DFT results

[DFT (r2SCAN)] BaAuSb (P63/mmc): volumetric mass density = 8.06 g/cc, E_coh per atom = 3.75 eV per atom, DOS at the Fermi level = 0.03 per eV per atom